First-principles data

## unmodified copper (111), ordered monolayer of the carboxylic acid C7H6O2 (R-COOH → RCOO* + ½ H2, R = phenyl), packing density 5.21 molecules/nm², 2 per supercell
r2SCAN+rVV10 on rev-vdW-DF2 geometries results
remark: this kind of calculation missed its lab check; such changes were mostly too negative
coating-induced work function change: -1.76 eV